First-principles data

ordered InP0.5As0.5 in Pmm2, orthorhombic by DFT-PBEsol -> energy relative to the I-42d ordering 3.166 meV per atom
ZnSiP2 in Ama2, orthorhombic by PBE+U (remark: doubtful: it includes the strain energy of another functional's geometry) -> energy relative to the I-42d ordering 65.44 meV per atom
AgInS2 in Ama2, orthorhombic by DFT-PBE (remark: doubtful: it includes the strain energy of another functional's geometry) -> energy relative to the I-42d ordering 46.71 meV per atom